First-principles data

the TaNiSi(11-20) surface in R-3m, #166 (7.7-Å-thick slab) was studied in r2SCAN, where its surface formation energy equals 2.22 J/m^2.
Within PBEsol+DMFT, CsCl-type iron monoaluminide is found to have a largest lasting magnetic moment of any d shell in the paramagnetic regime of 0.552 μB and a maximum instantaneous local moment of a d shell of 1.719 μB.
Within r2SCAN, a neutral potassium vacancy defect (v_K) in K2Li2HfSe4 in C2/m, #12 (simulation box of 27 atoms) (remark: doubtful: the result may have an error that comes from the set-up or the analysis) is found to have a mean radial shift ⟨Δr⟩ of the defect's first neighbours (negative if inward) of 0.006 Å.
Within HSE06, a neutral La interstitial in LaCr4Se8 in R-3m (26-atom cell) is found to have a total spin magnetic moment of the cell of 23.67 μB and a maximum atom-resolved spin moment of 3.081 μB.
Within r2SCAN, indium substituting for aluminum (In_Al) in HfFePtAl in F-43m, #216 (sublattice concentration 1/8) is found to have a unit cell dimension a of 6.265 Å, a ⟨d⟩ from the doped site to its 8 NNs of 2.779 Å and a per-atom volume change ΔV/V0 of 1.313 %.
A 2D slab of Bi2S2Se in R-3m, #166 (1-layer) was studied in rVV10, where its cleavage energy Ecl equals 0.38 J/m^2.
Within PBEsol, O substituting for N in TiMoN2 in P-3m1 (1 in 18) is found to have a substitution energy of -1.65 eV.
the UAsTe(100) surface in P4/nmm, #129 (6.1-Å-thick slab) was studied in PBEsol, where its work function equals 3.82 eV.
Within HSE12, aluminum substituting for indium (Al_In) in Mg6RhIn2 in P31m, #157 (sublattice concentration 1/12) (remark: doubtful) is found to have a D(E) averaged from about 0.4 eV below to about 0.4 eV above EF of 0.301 states/eV per atom.
Aluminum substituting for phosphorus (Al_P) (site 3 of 4) in β-zinc diphosphide (sublattice concentration 1/16) was studied in r2SCAN+SOC, where its computed energy gap between occupied and unoccupied states equals 0.146 eV.
Within HSE06, Sr2Ni4GeSi in P-3m1, #164 is found to have a computed band-gap energy of 0.00 eV.
A 2D slab of Li2TeI6 in R-3, #148 (2 layers thick) was studied in PBEsol+D3(BJ), where its computed band-gap energy equals 2.19 eV.